Calculated properties

Formula & Symmetry & System & Theory & Electron affinity [eV] \\
\hline
CdZnS2 & R3m & (11-20) surface, 3.9 Å film & DFT-PBEsol & 3.6 \\
In2Ga3As5 & R3m & (11-20) surface, 4.1 Å film & DFT-PBE & 3.5 \\